First-principles data

LDA predicts that AgF2Li (Pmn21, no. 31) has a calculated electronic band gap of 1.04 eV.